## orthorhombic VCrNiPt in #47
r2SCAN with spin–orbit coupling results
orbital moment μL of Ni for spins parallel to the c axis: -0.008 μ_B
orbital moment μL of Pt for spins parallel to the c axis: 0.018 μ_B

## Y2CuInS4 in Cmcm
HSE06 with spin–orbit coupling results
intrinsic thermopower at 600 K with a scattering rate proportional to the density of states: 331 μV K⁻¹

## Cs9GaO4 in I4/mcm
r2SCAN+rVV10 results
minimum Ga–O interatomic distance: 1.88 Å
minimum Cs–O interatomic distance: 2.86 Å
Cs–Cs nearest-neighbor distance: 4.02 Å

## Li2TiOsO6 in R3
r²SCAN results
EFG tensor eigenvalue Vzz for Os: 9.48 ×10²¹ V/m²
Os quadrupolar asymmetry parameter ηQ: 0.29

## pyrolusite (manganese(IV) oxide), at 300 K
r2SCAN+U results
lattice contribution to the thermal conductivity: 63 W m-1 K-1
isotopically pure κph: 63 W m-1 K-1
experiment: MnO2 (α, I4/m): thermal conductivity = 0.65 W/(m K) (300 K, n-type, hydrothermally synthesized sample)

## FeSi2 in C2/m
r²SCAN results
C55: 109 GPa
C15: 67.5 GPa
C25: -17.8 GPa

## monoclinic Y8C5 in #12
r²SCAN results
Y 4d PDOS at EF (states/eV/Y atom): 0.15
C 2p PDOS at EF (states/eV/C atom): 0.034

## rhombohedral La2MnAl3 in #166
r2SCAN with spin–orbit coupling results
orbital moment μL of Mn for spins parallel to the c axis: -0.012 μ_B
orbital magnetic moment of manganese with spins along the a axis: 0.004 μ_B